First-principles data

Compound, Space group, Method, Remark, Result
LiRh2Mg, #225, PET-OMat-S (machine-learned potential), -, formation energy -0.16 eV per atom
Nb2Ga5Pd, #21, r2SCAN+SOC, -, density of states within about 0.4 eV of the Fermi level 0.478 states/eV per atom; energy of mixing from NbPd3 and NbGa3 in the I4/mmm structure 15.58 meV/atom
InZrAg, #194, PET-MAD-S 1.6 (machine-learned potential), without LO-TO splitting, highest zone-center phonon 185 cm⁻¹
CsZn2BO3Cl2, R32, SevenNet-0 (machine-learned potential), -, elastic constant C44 5.94 GPa; Poisson's ratio (Hill average) 0.331; longitudinal speed of sound in a polycrystal 3.816 km/s; transverse speed of sound in a polycrystal 1.917 km/s; elastic Debye temperature 221.9 K